Task: estimate the LDA result for the monoclinic CoGe(100) surface (C2/m) (5.7 Å slab).
Answer: electronic density of states near the Fermi level (within about 0.2 eV) 0.841 states/eV per atom

Q: What does LDA give for the (0001) surface of rhombohedral Bi (R-3m) (15.3 Å film) (remark: doubtful)?
A: The electronic density of states near the Fermi level (within about 0.2 eV) is 0.136 states/eV per atom.

Task: estimate the r2SCAN result for a film with its surfaces parallel to the (001) planes of AlPt (approximately 10 Å thick, with Ga on the outermost Al sites).
Answer: electronic density of states near the Fermi level (within about 0.2 eV) 0.257 states/eV per atom

Q: What does PBEsol give for the bcc Mo(001) surface (4.7 Å slab)?
A: The electronic density of states near the Fermi level (within about 0.2 eV) is 2.206 states/eV per atom.

Q: What does PBEsol give for the (11-20) surface of Ti4CdAlC2 (P-6m2) (6.1 Å film)?
A: The electronic density of states near the Fermi level (within about 0.2 eV) is 0.884 states/eV per atom.

Q: What does LDA give for the (010) surface of marcasite FeTe2 (Pnnm) (12.5 Å film) (remark: doubtful)?
A: The electronic density of states near the Fermi level (within about 0.2 eV) is 0.867 states/eV per atom.

Task: estimate the r2SCAN result for the Cu3Se2(100) surface (P-421m) (6.4 Å slab).
Answer: electronic density of states near the Fermi level (within about 0.2 eV) 0.766 states/eV per atom

Task: estimate the r2SCAN+SOC result for WNbCN (P3m1).
Answer: electronic density of states near the Fermi level (within about 0.2 eV) 0.109 states/eV per atom